Computed values

## rutile TiO2 (space group P42/mnm)
AM05 results
computed width of the largest electronic gap close to E$_{F}$: 1.819 eV
computed HOMO-LUMO gap: 1.819 eV
observed: band gap 3.02 eV (rutile, indirect)

## Pb₃SSeTe (space group P3m1, #156), Al_Pb center (next to 3 S and 3 Te), 1/12 substitution
DFT-HSE06 results
computed width of the largest electronic gap close to E$_{F}$: 0.984 eV
computed HOMO-LUMO gap: 0.000 eV

## trigonal ordered GaTe$_{0.25}$Se$_{0.5}$S$_{0.25}$ (space group P3m1)
PBE0@PBE results
computed width of the largest electronic gap close to E$_{F}$: 1.930 eV
computed HOMO-LUMO gap: 1.930 eV

## YScSiO5 (space group C2)
HSEsol results
computed width of the largest electronic gap close to E$_{F}$: 6.329 eV
computed HOMO-LUMO gap: 6.329 eV

## anatase HfO$_{2}$
HSE06@PBE results
computed width of the largest electronic gap close to E$_{F}$: 6.296 eV
computed HOMO-LUMO gap: 6.296 eV
observed: HfO2 (phase not stated): band gap 5.68 eV (approximate value)

## orthorhombic ordered W$_{0.75}$Mo$_{0.25}$O$_{3}$ (space group Pmm2), Nb-on-W substitution (site 2 of 2), 1 in 6
rVV10 results
computed width of the largest electronic gap close to E$_{F}$: 0.672 eV
computed HOMO-LUMO gap: 0.000 eV

## HfZr3O8 (space group I-42m)
mBJ results
computed width of the largest electronic gap close to E$_{F}$: 5.260 eV
computed HOMO-LUMO gap: 5.260 eV

## GeBiSbTe₄ (space group R3m, #160), neutral point defect Bi_Sb, supercell of 28 atoms
HSE06@PBE results
computed width of the largest electronic gap close to E$_{F}$: 0.621 eV
computed HOMO-LUMO gap: 0.621 eV
observed: undoped GeBiSbTe4 (trigonal, R-3m): band gap 0.2 eV

## tetragonal Ge$_{2}$SiN$_{4}$ (space group I$\bar{4}$2d)
r2SCAN+D3(BJ) results
computed width of the largest electronic gap close to E$_{F}$: 3.111 eV
computed HOMO-LUMO gap: 3.111 eV

## tetragonal NbCoSn (space group I$\bar{4}$m2), under -1.5% of biaxial strain in the (001) plane
DFT-PBE results
computed width of the largest electronic gap close to E$_{F}$: 1.022 eV
computed HOMO-LUMO gap: 1.022 eV

## orthorhombic ordered In$_{0.5}$Al$_{0.5}$N (space group Pmc2$_{1}$), neutral In antisite on the Al site, 32-atom cell
HSE06@PBE results
computed width of the largest electronic gap close to E$_{F}$: 2.213 eV
computed HOMO-LUMO gap: 2.213 eV
observed: In0.5Al0.5N (alloy, wurtzite, P63mc): optical gap 2.56 eV (film, sputtered on sapphire, degenerate n-type 10^20-10^21 cm-3, Burstein-Moss shifted)

## orthorhombic ordered Mg$_{0.875}$Zn$_{0.125}$O (space group Cmmm)
mBJ results
computed width of the largest electronic gap close to E$_{F}$: 5.735 eV
computed HOMO-LUMO gap: 5.735 eV

## trigonal Mg$_{3}$SSe$_{2}$ (space group P3m1), Cl-on-S substitution, 1 in 4
DFT-PBE results
computed width of the largest electronic gap close to E$_{F}$: 2.281 eV
computed HOMO-LUMO gap: 0.000 eV

## trigonal ordered AlAs$_{0.5}$P$_{0.5}$ (space group P3m1), neutral P vacancy defect, 36-atom cell
PBE+D3(BJ) results
computed width of the largest electronic gap close to E$_{F}$: 0.644 eV
computed HOMO-LUMO gap: 0.000 eV

## tetragonal KLiTe (space group P4/nmm), Co-on-Li substitution, under +1.5% of biaxial strain in the (001) plane, 25% Co
DFT-PBEsol results
computed width of the largest electronic gap close to E$_{F}$: 0.316 eV
computed HOMO-LUMO gap: 0.000 eV

## GeSi5N8 (space group R-3m), neutral N interstitial, 28-atom cell
DFT-PBEsol results
computed width of the largest electronic gap close to E$_{F}$: 0.409 eV
computed HOMO-LUMO gap: 0.409 eV